DFT results

* TaMoW2 (Fm-3m): PBEsol wavenumber of the lowest-lying optical phonon at the Brillouin zone centre (negative if imaginary) 168.5 cm^-1, average distance an electron travels between collisions at 300 K 18.82 nm
* Al4AsSe3 (I4/mmm), on the lattice of Al4AsS3: SevenNet-0 (machine-learned potential) wavenumber of the lowest-lying optical phonon at the Brillouin zone centre (negative if imaginary) 41.46 cm^-1
* Cs2KRhH6 (Fm-3m): r²SCAN wavenumber of the lowest-lying optical phonon at the Brillouin zone centre (negative if imaginary) 68.79 cm^-1
* Rb2SnTeO6 (R3), in the K2SnTeO6 lattice: PBEsol wavenumber of the lowest-lying optical phonon at the Brillouin zone centre (negative if imaginary) 108.1 cm^-1, ε∞ (isotropic average) 3.405, mean long-wavelength refractive index 1.845, Δn (ne − no) -0.149
* FeIr2Mg3 (P4/mmm): HSE06 (remark: not the ground state) wavenumber of the lowest-lying optical phonon at the Brillouin zone centre (negative if imaginary) 83.66 cm^-1
* TiSnPtS6 (P3m1): r2SCAN+D3(BJ) wavenumber of the lowest-lying optical phonon at the Brillouin zone centre (negative if imaginary) 23.35 cm^-1
* Pd2Cu2Zn (I4/mmm): PBEsol wavenumber of the lowest-lying optical phonon at the Brillouin zone centre (negative if imaginary) 112.1 cm^-1
* Rb2NaAgTiTe4 (C222): PBEsol wavenumber of the lowest-lying optical phonon at the Brillouin zone centre (negative if imaginary) 15.78 cm^-1
* FeZn5 (R32): PBEsol (remark: not the ground state) wavenumber of the lowest-lying optical phonon at the Brillouin zone centre (negative if imaginary) 110.4 cm^-1
* WSi (P4/nmm), -1% uniaxial strain along [100]: r²SCAN wavenumber of the lowest-lying optical phonon at the Brillouin zone centre (negative if imaginary) 173.8 cm^-1
* chalcopyrite CuAlTe2, -2.4% equibiaxial strain in (001), other strain components zero: PBEsol wavenumber of the lowest-lying optical phonon at the Brillouin zone centre (negative if imaginary) 51.44 cm^-1
* ZrNi6Al (P4/mmm): HSE06 wavenumber of the lowest-lying optical phonon at the Brillouin zone centre (negative if imaginary) 140.5 cm^-1
* Zr3Co4Ge4 (Immm), under biaxial strain of -1.6% in the (001) plane: PET-OMat-S (machine-learned potential) wavenumber of the lowest-lying optical phonon at the Brillouin zone centre (negative if imaginary) 81.41 cm^-1
* Pt2Si (Fm-3m): MACE-MPA-0 (machine-learned potential) wavenumber of the lowest-lying optical phonon at the Brillouin zone centre (negative if imaginary) 150.8 cm^-1
* Ag2GaBO4 (I-4): PBEsol wavenumber of the lowest-lying optical phonon at the Brillouin zone centre (negative if imaginary) 54.74 cm^-1
* PbS2 (Fd-3m): r²SCAN wavenumber of the lowest-lying optical phonon at the Brillouin zone centre (negative if imaginary) 32.80 cm^-1
* ordered InP0.8Sb0.2 (Cm): MACE-MPA-0 (machine-learned potential) wavenumber of the lowest-lying optical phonon at the Brillouin zone centre (negative if imaginary) 49.02 cm^-1
* Al4N2PAs (I-42m): HISS wavenumber of the lowest-lying optical phonon at the Brillouin zone centre (negative if imaginary) 185.6 cm^-1
* Ca2AgCuAs2 (P-6m2): r²SCAN wavenumber of the lowest-lying optical phonon at the Brillouin zone centre (negative if imaginary) 23.22 cm^-1
* Nb5In3 (Cmmm): r²SCAN wavenumber of the lowest-lying optical phonon at the Brillouin zone centre (negative if imaginary) 107.3 cm^-1
* Hf4SiC2S (P-6m2): PET-OMat-S (machine-learned potential) wavenumber of the lowest-lying optical phonon at the Brillouin zone centre (negative if imaginary) 66.68 cm^-1
* RuPt3Ni2 (P3m1): PBEsol wavenumber of the lowest-lying optical phonon at the Brillouin zone centre (negative if imaginary) 37.25 cm^-1
* AuRhCu2 (P4/mmm): PET-OMAD-S (machine-learned potential) (remark: doubtful: it relaxed to a cell whose proportions differ from the given one's by over 8%) wavenumber of the lowest-lying optical phonon at the Brillouin zone centre (negative if imaginary) 109.0 cm^-1
* KAgTe (P-6m2): PET-OMAD-S (machine-learned potential) wavenumber of the lowest-lying optical phonon at the Brillouin zone centre (negative if imaginary) 53.22 cm^-1